Computed values

Q: What does LAK give for delta-AuSn (No. 194)?
A: The energy of formation is 0.00 eV/atom.
When AuSn (P63/mmc) is measured, the formation enthalpy is -30.5 kJ/mol (hexagonal, 298 K).

Q: What does r2SCAN give for TiHfNi (Fmmm)?
A: The volume is 16.2 Å³/atom.

Q: What does MACE-MPA-0 (machine-learned potential) give for O5 Sn4 (No. 87) (remark: without LO-TO splitting)?
A: The top optical phonon is 367 cm-1.

Q: What does PET-OMat-S (machine-learned potential) give for Al2 In1 Li3 Y6 (No. 71)?
A: The volume is 24.9 Å³/atom.

Q: What does HSE06 give for N1 Sn1 Zr2 (No. 166)?
A: The density of states within about 0.2 eV of the Fermi level is 0.389 states/eV per atom, the mean Fermi velocity is 7.001 10⁵ m/s, the shear modulus (Hill average) is 57.50 GPa, the Young's modulus (Hill average) is 152.8 GPa, the elastic constant C11 is 247.7 GPa and the elastic constant C12 is 102.2 GPa.

Task: estimate the AM05 result for Al3 Cu4 Ir1 (No. 156).
Answer: density of states within about 0.2 eV of the Fermi level 0.349 states/eV per atom

Q: What does PBEsol give for Au1 Ti1 Zn2 (No. 123)?
A: The density of states within about 0.2 eV of the Fermi level is 0.925 states/eV per atom, the mean Fermi velocity is 3.573 10⁵ m/s, the shear modulus (Hill average) is 41.69 GPa, the Young's modulus (Hill average) is 113.1 GPa, the elastic constant C11 is 159.9 GPa and the elastic constant C12 is 131.9 GPa.

Q: What does r²SCAN+D3(BJ) give for Ba1 Bi1 F1 Mg1 (No. 129)?
A: The mean electron mass is 0.34 m_e.

Q: What does PBEsol give for Au1 Ba2 F1 O2 (No. 166) (remark: without LO-TO splitting)?
A: The top optical phonon is 595 cm-1.

Q: What does PET-MAD-S 1.6 (machine-learned potential) give for Ir2CuZn (P4mm)?
A: The bulk modulus is 191 GPa.

Task: estimate the r²SCAN+SOC result for Ta2NbAsP2 (Amm2).
Answer: energy of formation -0.92 eV/atom

Task: estimate the rMS-RPBEl result for Ag1 Ni2 Ta1 (No. 139).
Answer: density of states within about 0.2 eV of the Fermi level 0.873 states/eV per atom and mean Fermi velocity 2.224 10⁵ m/s

Task: estimate the r²SCAN+rVV10 result for Ni1 V2 (No. 69).
Answer: volume 12.0 Å³/atom

Task: estimate the HSE06 result for S1 Te1 Zn2 (No. 156) (-1.2% biaxial strain in the (11-20) plane).
Answer: theoretical smallest direct gap 1.171 eV, energy relative to the unstrained cell 2.379 meV/atom and mean in-plane stress, positive in tension -1.310 GPa

Q: What does r²SCANh give for MgSiO3 (C2/m)?
A: The theoretical band gap is 6.41 eV.
Measurements on MgSiO3 (enstatite, Pbca) find a band gap of 8.8 eV (300 K, normal-incidence specular reflectance).

Task: estimate the BLYP result for Ba1 Ir1 O6 Pd1 (No. 149) (-0.8% biaxial strain in the (0001) plane).
Answer: density of states within about 0.2 eV of the Fermi level 0.340 states/eV per atom, spin polarisation near the Fermi level 10.55 % and largest spin moment on one atom 1.315 μB